DFT results

BaSrSb2As2 (Pm, monoclinic); r²SCAN+rVV10; color coordinate L* 75; a* value -1; b* 8; C* (CIELAB color) 8
La3As2S (Immm, orthorhombic); r²SCAN+rVV10; color coordinate L* 61; a* value -1; b* 1; C* (CIELAB color) 2
PaHSeCl (R3m, rhombohedral); r²SCAN+rVV10; color coordinate L* 54; a* value 0.00; b* -8; C* (CIELAB color) 8
HgPdRh2O6 (Cmmm); r2SCAN; color coordinate L* 66; a* value -2; b* -3; C* (CIELAB color) 3
Ni2GaTe3 (P-3m1, trigonal); r²SCAN+rVV10; color coordinate L* 82; a* value 0.00; b* 7; C* (CIELAB color) 7
Ca2Pt2InGa3 (Cm, monoclinic); r2SCAN; color coordinate L* 77; a* value 3; b* 1; C* (CIELAB color) 3
Ti3NiIr2InAl2 (Amm2); r2SCAN; color coordinate L* 78; a* value 3; b* 0.00; C* (CIELAB color) 3
BaMo6S8 (R-3, rhombohedral); r2SCAN; color coordinate L* 71; a* value -5; b* 2; C* (CIELAB color) 5
Sc2ZrSnB (P4/mmm, tetragonal); r2SCAN; color coordinate L* 76; a* value 2; b* -2; C* (CIELAB color) 2
Pd3PtIn4 (R3, rhombohedral); r2SCAN; color coordinate L* 82; a* value -2; b* 6; C* (CIELAB color) 6
Ta4V2Si5 (Ibam, orthorhombic); r2SCAN; color coordinate L* 75; a* value 2; b* 0.00; C* (CIELAB color) 2
ScPtZn11 (C2/m, monoclinic); r2SCAN; color coordinate L* 80; a* value 5; b* 0.00; C* (CIELAB color) 5
Hf2ZrIr (Cmcm); r2SCAN; color coordinate L* 78; a* value -1; b* 5; C* (CIELAB color) 5
YCo4Zn (F-43m); r2SCAN; color coordinate L* 82; a* value 0.00; b* 6; C* (CIELAB color) 6
Ba2Pt4Ga3Bi (P-4m2, tetragonal); r2SCAN; color coordinate L* 83; a* value -2; b* 14; C* (CIELAB color) 14
Sr3Au4Sn4 (Immm); r2SCAN; color coordinate L* 76; a* value 6; b* 7; C* (CIELAB color) 9
ScHfFe2 (P4/mmm, tetragonal); r2SCAN; color coordinate L* 78; a* value 4; b* 6; C* (CIELAB color) 7
Ti4Fe7Ge6 (Im-3m, cubic); r2SCAN; color coordinate L* 76; a* value 1; b* 1; C* (CIELAB color) 2
Ni5SiP (P4/mmm, tetragonal); r2SCAN; color coordinate L* 81; a* value -1; b* 5; C* (CIELAB color) 5
Ba2AuAl6Si4 (R-3m); r2SCAN; color coordinate L* 71; a* value 1; b* -3; C* (CIELAB color) 4
Sc6CuAs2 (P-62m, hexagonal); r2SCAN; color coordinate L* 70; a* value 3; b* 8; C* (CIELAB color) 9
Zr3Ti2 (C2/c, monoclinic); r2SCAN; color coordinate L* 82; a* value 1; b* 1; C* (CIELAB color) 1
Zr3TiN4 (R-3m, rhombohedral); r2SCAN; color coordinate L* 94; a* value -3; b* 17; C* (CIELAB color) 17
BaRh2P2 (I4/mmm, tetragonal); r2SCAN; color coordinate L* 66; a* value 2; b* 1; C* (CIELAB color) 2
Sc3Ta2NbC6 (C2/m, monoclinic); r2SCAN; color coordinate L* 73; a* value -1; b* 4; C* (CIELAB color) 5
Ca2PtAl3 (P63/mmc, hexagonal); r2SCAN; color coordinate L* 78; a* value 4; b* -3; C* (CIELAB color) 5
Rb2TlSb2 (C2/m); r²SCAN+rVV10; color coordinate L* 62; a* value 0.00; b* -4; C* (CIELAB color) 4
La4PtPSe2 (P2/m); r²SCAN+rVV10; color coordinate L* 55; a* value -6; b* -7; C* (CIELAB color) 9
Hf4ZrZn5 (P4/mmm, tetragonal); r2SCAN; color coordinate L* 80; a* value -2; b* 1; C* (CIELAB color) 2
Sr2Zn17 (R-3m); r2SCAN; color coordinate L* 87; a* value -1; b* -1; C* (CIELAB color) 1
Ca3LaPt8 (R3m, rhombohedral); r2SCAN; color coordinate L* 80; a* value 0.00; b* 6; C* (CIELAB color) 6
PtAsP (P21/c, monoclinic); r2SCAN; color coordinate L* 77; a* value -1; b* 1; C* (CIELAB color) 2